DFT results

Pt(111)–K-terminated KMgF3(001) interface / r2SCAN+rVV10 / equilibrium interface separation deq 3.09 Å
Ir(001) on HfO2(−111) (baddeleyite structure) / r2SCAN+rVV10 / equilibrium interface separation deq 1.57 Å
Rh(001)–Ta2O5(100) interface / r2SCAN+rVV10 / equilibrium interface separation deq 1.66 Å
CuPd(110) on BaO-ended BaZrO3(001) (cubic perovskite structure) / r2SCAN+rVV10 / equilibrium interface separation deq 2.42 Å
Sb(0001)–tetragonal zirconia-structured ZrO2(101) interface / r2SCAN+rVV10 / equilibrium interface separation deq 2.83 Å
Cu(001)–Li3PO4(110) interface / r2SCAN+rVV10 / equilibrium interface separation deq 2.23 Å
Au(001)–ZrO2-terminated BaZrO3(001) interface / r2SCAN+rVV10 / equilibrium interface separation deq 2.46 Å
Bi(0001)–TiC(110) interface / r2SCAN+rVV10 / equilibrium interface separation deq 1.89 Å
Pt(001) on MgO(001) (rock salt structure) / r2SCAN+rVV10 / equilibrium interface separation deq 2.43 Å
CuPd(110) on AlF3(10−10) (rhombohedral trifluoride structure) / r2SCAN+rVV10 / equilibrium interface separation deq 2.51 Å
Ni(111)–corundum-structured Ga2O3(11−20) interface / r2SCAN+rVV10 / equilibrium interface separation deq 1.57 Å
Ru(0001)–ZnF2(110) interface / r2SCAN+rVV10 / equilibrium interface separation deq 2.00 Å
Mo(110) on LaAlO3(10−14) (rhombohedral perovskite structure) / r2SCAN+rVV10 / equilibrium interface separation deq 1.66 Å
Sn(100) on MgAl2O4(001) (spinel structure) / r2SCAN+rVV10 / equilibrium interface separation deq 3.15 Å
Pb(111)–Li2SiO3(100) interface / r2SCAN+rVV10 / equilibrium interface separation deq 3.06 Å
Ir(111)–Bi2O3(010) interface / r2SCAN+rVV10 / equilibrium interface separation deq 2.10 Å
In(101)–anatase-structured TiO2(101) interface / r2SCAN+rVV10 / equilibrium interface separation deq 2.49 Å
Ag(111)–YAlO3(001) interface / r2SCAN+rVV10 / equilibrium interface separation deq 2.21 Å
Cr(110)–α-cristobalite-structured SiO2(111) interface / r2SCAN+rVV10 / equilibrium interface separation deq 1.34 Å
Rh(001)–CeO2(110) interface / r2SCAN+rVV10 / equilibrium interface separation deq 2.11 Å
Ag(111) on ZrO2(111) (baddeleyite structure) / r2SCAN+rVV10 / equilibrium interface separation deq 2.20 Å
Ir(111) on ZrO2(−111) (baddeleyite structure) / r2SCAN+rVV10 / equilibrium interface separation deq 1.91 Å
Bi(0001)–YF3(010) interface / r2SCAN+rVV10 / equilibrium interface separation deq 3.03 Å
Pd(001)–Ta2O5(111) interface / r2SCAN+rVV10 / equilibrium interface separation deq 1.69 Å
Ru(0001) on Mg-ended KMgF3(001) (cubic perovskite structure) / r2SCAN+rVV10 / equilibrium interface separation deq 2.50 Å
V(110) on LiF(001) (rock salt structure) / r2SCAN+rVV10 / equilibrium interface separation deq 2.44 Å
Sb(0001)–Y2Si2O7(111) interface / r2SCAN+rVV10 / equilibrium interface separation deq 2.50 Å
Pt(001)–TeO2(101) interface / r2SCAN+rVV10 / equilibrium interface separation deq 2.03 Å
Cu(111) on Ga2O3(0001) (corundum structure) / r2SCAN+rVV10 / equilibrium interface separation deq 1.89 Å
Pd(111)–HfSiO4(100) interface / r2SCAN+rVV10 / equilibrium interface separation deq 1.94 Å
Co(0001)–Ta2O5(111) interface / r2SCAN+rVV10 / equilibrium interface separation deq 1.64 Å
Ag(111) on Al2O3(01−12) (corundum structure) / r2SCAN+rVV10 / equilibrium interface separation deq 2.38 Å